MnVMoO<sub>6</sub> (space group Pc) by r2SCAN => mass per unit volume 5.29 g/cm³, E<sub>compound</sub> − E<sub>competing</sub> phases 42 meV atom⁻¹, cohesive energy E<sub>c</sub> 5.67 eV per atom, N(E<sub>F</sub>) 0.04 per eV per atom
K2TiAt6 (space group P4/mnc) by r2SCAN+rVV10 => mass per unit volume 6.17 g/cm³, E<sub>compound</sub> − E<sub>competing</sub> phases 10 meV atom⁻¹
Ti5Se4S2Cl8 (space group P3) by r2SCAN+rVV10 => mass per unit volume 3.02 g/cm³, E<sub>compound</sub> − E<sub>competing</sub> phases 27 meV atom⁻¹, cohesive energy E<sub>c</sub> 4.36 eV per atom
Pb<sub>2</sub>PdF<sub>6</sub> (space group Cmce) by r2SCAN+rVV10 => mass per unit volume 7.32 g/cm³, E<sub>compound</sub> − E<sub>competing</sub> phases 5 meV atom⁻¹, cohesive energy E<sub>c</sub> 3.97 eV per atom
Na2BiSb (space group P21/c) by r2SCAN+rVV10 => mass per unit volume 5.18 g/cm³, E<sub>compound</sub> − E<sub>competing</sub> phases 20 meV atom⁻¹, cohesive energy E<sub>c</sub> 2.29 eV per atom
SrAgSn (space group P-6m2) by r2SCAN => mass per unit volume 6.28 g/cm³, cohesive energy E<sub>c</sub> 3.20 eV per atom, N(E<sub>F</sub>) 0.26 per eV per atom
AsCl7 (space group R3m) by r2SCAN+rVV10 => mass per unit volume 1.45 g/cm³, E<sub>compound</sub> − E<sub>competing</sub> phases 102 meV atom⁻¹, cohesive energy E<sub>c</sub> 1.98 eV per atom
Be<sub>2</sub>As<sub>2</sub>O<sub>7</sub> (space group Pm) by r2SCAN+rVV10 => mass per unit volume 4.17 g/cm³, E<sub>compound</sub> − E<sub>competing</sub> phases 58 meV atom⁻¹, cohesive energy E<sub>c</sub> 4.96 eV per atom
MnGaI (space group P-3m1) by r2SCAN+rVV10 => mass per unit volume 5.61 g/cm³, E<sub>compound</sub> − E<sub>competing</sub> phases 228 meV atom⁻¹, cohesive energy E<sub>c</sub> 2.92 eV per atom, N(E<sub>F</sub>) 0.24 per eV per atom
KMg<sub>4</sub>As<sub>3</sub> (space group R-3m) by r2SCAN+rVV10 => mass per unit volume 3.02 g/cm³, E<sub>compound</sub> − E<sub>competing</sub> phases 19 meV atom⁻¹, cohesive energy E<sub>c</sub> 2.96 eV per atom
BaPb<sub>3</sub>I<sub>8</sub> (space group R-3m) by r2SCAN+rVV10 => mass per unit volume 5.52 g/cm³, E<sub>compound</sub> − E<sub>competing</sub> phases 42 meV atom⁻¹, cohesive energy E<sub>c</sub> 2.96 eV per atom
cubic potassium niobate by r2SCAN => mass per unit volume 4.68 g/cm³, E<sub>compound</sub> − E<sub>competing</sub> phases 9 meV atom⁻¹, cohesive energy E<sub>c</sub> 5.91 eV per atom [expt.: density = 4.634 g/cm³ (cubic perovskite, calculated from crystal structure)]